(101) surface of α-cristobalite SiO2 with a single-silanol density of 4.9 nm⁻², etch step (*CH2)SiF(CH3)2 + HF(g) + H2O(g) → *CH3 + H2O(g) + SiF2(CH3)2(g) (HF breaking the last Si-C back bond, with H2O as the proton's relay), in-plane cell area of 1.63 nm² | HSE06-D3(BJ)//r²SCAN+rVV10 (remark: r2SCAN+rVV10 missed its lab check on barriers) | activation barrier relative to the adsorbed reactants: 2.10 eV | saddle-point energy relative to the separated-reactant asymptote: 0.84 eV | reverse barrier height measured from the adsorbed product state: 2.88 eV
ordered Hf0.5Zr0.5O2 in Pc, gallium on the hafnium site neighboring an oxygen-site vacancy, polar orthorhombic phase, Hf and Zr in alternate (001) planes, charge +2, spin 1/2, on the O site with 2 Hf and 1 Zr at a mean 2.11 Å, about C1 symmetry, nucleus: O with 2 Zr at 2.13 to 2.45 Å and 2 Hf at 2.18 to 2.25 Å, 2.79 Å from the atom with the most spin | r²SCAN on HSE06 geometries | eQV_zz/h at the ¹⁷O nucleus: -1.72 MHz | local spin population from Voronoi analysis: 0.038 electrons
bare monoclinic HfO2(001), C atom (bonded to 2 H, C and Ga, and to Hf of the surface) of intact adsorbed GaEt3, coverage 0.95 per nm² | PBEsol ΔSCF on r²SCAN+rVV10 geometries (remark: its lab check passed, but had no case like this; the surface is metastable, as it has a lower form) | C 1s BE (vs. E_vac of the adsorbate-free surface, one-point calibration to experiment): 289.37 eV
amorphous mixed oxide of indium, gallium and zinc in the atomic proportions 3:1:1, O atom (bonded to 1 In and 2 Ga; 3.93 Å from the defect) at an O vacancy (charge +2; the missing O was bonded to 2 In and 1 Ga; nearest metals Ga at 2.1 Å, In at 2.2 Å, In at 2.3 Å, In at 3.1 Å and Zn at 3.4 Å) | HSE06 on r²SCAN geometries (remark: such values missed their lab check; a learned potential made the glass) | C_Q(¹⁷O): 4.89 MHz